Computed values

According to HSE06 (relaxed in HSE06), Cl on O's site in amorphous In-Ga-Zn oxide (In:Ga:Zn = 1:3:2) (remark: a learned potential made the glass; not checked against measurements) has a standard deviation over sites of the Fermi level, counted upwards from the conduction band minimum, at which the ion takes two electrons and parts into a neutral O vacancy and a distant ion (charge +1) of 0.26 eV.
At the HSE06 (relaxed in HSE06) level, F on O's site in amorphous InGaZnO4 of low density (5.24 g/cm³) (remark: a learned potential made the glass; not checked against measurements) shows a standard deviation over sites of the Fermi level, counted upwards from the conduction band minimum, at which the ion takes two electrons and parts into a neutral O vacancy and a distant ion (charge +1) of 0.19 eV.
According to HSE06 (relaxed in HSE06), a substitutional chlorine impurity (Cl_O) in an amorphous oxide of In and Ga in the atomic ratio 1:5 (remark: a learned potential made the glass; not checked against measurements; the sites that gave a value needn't be typical) has a standard deviation over sites of the Fermi level, counted upwards from the conduction band minimum, at which the ion takes two electrons and parts into a neutral O vacancy and a distant ion (charge +1) of 0.30 eV.